Simulation summary

r²SCAN gives Ba3CaRuO6 [R-3c] a maximum spin moment within an atomic sphere of 1.17 μ_B, a mean spin splitting ⟨ΔE$_{s}$⟩ of the filled bands (topmost 1 eV) of 0.001 eV, a splitting between spin-up and spin-down bands averaged over the bottom 1 eV of empty states of 0.003 eV and an altermagnetic stabilisation energy, min E$_{other}$ − min E$_{AM}$ of 0.4 meV per magnetic atom.

r²SCAN+rVV10 predicts that C$_{6}$H$_{14}$CuN$_{2}$O$_{6}$ [P2$_{1}$, monoclinic] has a maximum spin moment within an atomic sphere of 0.65 μ_B, a mean spin splitting ⟨ΔE$_{s}$⟩ of the filled bands (topmost 1 eV) of 0.012 eV, a splitting between spin-up and spin-down bands averaged over the bottom 1 eV of empty states of 0.00 eV and an altermagnetic stabilisation energy, min E$_{other}$ − min E$_{AM}$ of 0.0 meV per magnetic atom.

r²SCAN predicts that AlPd$_{4}$Ti$_{3}$ [Pmma, orthorhombic] has a maximum spin moment within an atomic sphere of 0.76 μ_B and an altermagnetic stabilisation energy, min E$_{other}$ − min E$_{AM}$ of -28 meV per magnetic atom.

r²SCAN+rVV10 predicts that K4U3ZrSe8 [R-3m] has a maximum spin moment within an atomic sphere of 2.61 μ_B.